Calculated properties

cubic O6Pb2SnTi (Fm-3m); DFT-PBE; energy relative to the Pmm2 phase: 21.61 meV per atom